First-principles data

Compound  Symmetry  System  Functional  Remark  Result  experiment
CuCd<sub>2</sub>AlSe<sub>4</sub>  #121  -  r2SCANh  -  net spin moment 0.00 μB per atom  -
Li<sub>2</sub>ZnO<sub>2</sub>  #43  -  DD-RSH-CAM with spin-orbit coupling  -  computed lowest direct band-to-band transition energy minus band gap in DD-RSH-CAM 0.00 eV  -
hexagonal LiMnBO<sub>3</sub>  -  -  PBE  -  maximum magnetic moment on an individual atom 3.98 μ_B; μ<sub>0M</sub> 0.00 T; E(lowest non-FM order) − E(FM) -43 meV per magnetic atom  -
RbBr·H<sub>2</sub>O  #51  -  r2SCAN+D3  -  enthalpy of formation -1.41 eV per atom  -
TlPtF<sub>6</sub>  #148  -  r2SCAN  -  D<sub>calc</sub> 8.08 g cm⁻³; energy above the convex hull of competing phases 29 meV per atom; cohesive energy per atom 3.32 eV per atom; total DOS at the Fermi energy 0.26 per eV per atom  -
AuInO<sub>2</sub>  #194  -  r2SCAN+rVV10  -  D<sub>calc</sub> 9.80 g cm⁻³; energy above the convex hull of competing phases 32 meV per atom; cohesive energy per atom 4.24 eV per atom  -
LuScO3  Pnma  -  PBE  -  D<sub>calc</sub> 7.30 g cm⁻³; energy above the convex hull of competing phases 54 meV per atom; cohesive energy per atom 7.01 eV per atom  -
Heusler Ru2TiSn  Fm-3m  -  r2SCAN  -  D<sub>calc</sub> 10.02 g cm⁻³; energy above the convex hull of competing phases -137 meV per atom; cohesive energy per atom 5.78 eV per atom  -
Cs<sub>2</sub>TlScF<sub>6</sub>  #225  -  r2SCAN  -  cell volume per atom 20.6 Å³/atom  -
PrMnCo<sub>4</sub>  #65  -  r2SCAN  -  cell volume per atom 15.3 Å³/atom  -
CsFeCdAs<sub>2</sub>  #129  -  r2SCAN  -  cell volume per atom 27.4 Å³/atom  -
NaMnSnS<sub>4</sub>  #10  -  PBE  -  enthalpy of formation -0.65 eV per atom  -
CaFeNi<sub>2</sub>B<sub>2</sub>  #191  -  r2SCAN  -  maximum magnetic moment on an individual atom 1.90 μ_B; absolute value of the spin polarization at E<sub>F</sub> 2 %  -
WPt<sub>3</sub>Zn  #44  no spin  r2SCAN  -  enthalpy of formation -0.36 eV per atom  -
elpasolite Cs2NaYBr6  Fm-3m  -  HSE06  -  computed E<sub>g</sub>^dir 5.51 eV; D<sub>calc</sub> 3.80 g cm⁻³; energy above the convex hull of competing phases -12 meV per atom  Cs2NaYBr6 (Fm-3m): density 3.9 g/cm³ (Ce-doped)
Ba<sub>2</sub>LuBiO<sub>6</sub>  #225  -  r2SCAN  -  cell volume per atom 15.5 Å³/atom  -
BaSeS<sub>2</sub>  #113  -  PBE  -  D<sub>calc</sub> 4.44 g cm⁻³; energy above the convex hull of competing phases 7 meV per atom; cohesive energy per atom 3.74 eV per atom  -
Sc<sub>3</sub>V<sub>2</sub>Ga<sub>4</sub>  #193  -  PBE  -  cell volume per atom 17.6 Å³/atom  -
MnFeCl<sub>4</sub>  #166  -  r2SCAN+U+rVV10  the magnetic order is undecided  maximum magnetic moment on an individual atom 4.49 μ_B; μ<sub>0M</sub> 0.09 T; E(lowest non-FM order) − E(FM) -1 meV per magnetic atom  -
CaThF<sub>6</sub>  #225  -  PBE0  -  net spin moment 0.00 μB per atom  -
AgHgF<sub>3</sub>  #161  -  r2SCAN  -  enthalpy of formation -1.40 eV per atom  -
La2I3  R-3m  -  PBE  -  enthalpy of formation -1.23 eV per atom  -
CsRb2KS4  C2  -  G0W0@HSE06  -  smallest direct quasiparticle gap from G0W0 on top of HSE06 4.64 eV; E<sub>g</sub>^dir − E<sub>g</sub> (HSE06+G0W0) 0.09 eV  -
Na10Pt3Au7  R-3m  -  r2SCAN  -  net spin moment 0.00 μB per atom  -
HfZn<sub>3</sub>  #221  -  r2SCAN  -  enthalpy of formation -0.22 eV per atom  -
K<sub>2</sub>NiBi<sub>2</sub>  #63  -  PBE  -  absolute value of the spin polarization at E<sub>F</sub> 74 %; E(lowest non-FM order) − E(FM) 2 meV per magnetic atom  -
CoF<sub>4</sub>  #109  -  HSE06  -  computed E<sub>g</sub>^dir 3.24 eV; D<sub>calc</sub> 3.99 g cm⁻³  -
IrAl<sub>5</sub>  #140  -  PBE  -  enthalpy of formation -0.45 eV per atom  -
InPaF<sub>6</sub>  #79  -  r2SCAN  -  D<sub>calc</sub> 5.46 g cm⁻³; energy above the convex hull of competing phases 32 meV per atom; cohesive energy per atom 5.27 eV per atom  -
KAg2TaS4  I-42m  -  r2SCAN+rVV10  -  cell volume per atom 24.3 Å³/atom  -
CaBiF<sub>7</sub>  #15  -  r2SCAN  -  D<sub>calc</sub> 4.97 g cm⁻³; cohesive energy per atom 3.93 eV per atom  -
CrPt2AuZn2  P4mm  -  PBE  -  computed E<sub>gap</sub> 0.00 eV  -